* an O vacancy in amorphous In-Si oxide (In:Si = 14:1), mean over sites: HSE06 (remark: a learned potential made the glass; probably too shallow; leaves out levels buried in the valence band, so may be too shallow; some of its traps are shallow in r2SCAN, and may ionise in a larger cell) Ed − EC (filled KS defect level), q = 0 -0.82 eV
* an O vacancy in amorphous In-Al-Zn oxide (In:Al:Zn = 3:1:2), mean over sites: HSE06 (relaxed in HSE06) (remark: a learned potential made the glass; probably too shallow; leaves out levels buried in the valence band, so may be too shallow; some of its traps are shallow in r2SCAN, and may ionise in a larger cell) Ed − EC (filled KS defect level), q = 0 -1.30 eV
* oxygen vacancy in amorphous In–W–Zn–O (In:W:Zn = 3:1:2), averaged over sites: HSE06 (remark: a learned potential made the glass; probably too shallow; leaves out levels buried in the valence band, so may be too shallow; some of its traps are shallow in r2SCAN, and may ionise in a larger cell) Ed − EC (filled KS defect level), q = 0 -1.69 eV
* H_O in a-InGaSnZnO (In:Ga:Sn:Zn = 2:1:1:2), averaged over sites: HSE06 (remark: a learned potential made the glass; not checked against measurements; leaves out levels buried in the valence band, so may be too shallow; some of its traps are shallow in r2SCAN, and may ionise in a larger cell) Ed − EC (filled KS defect level), q = -1 -0.75 eV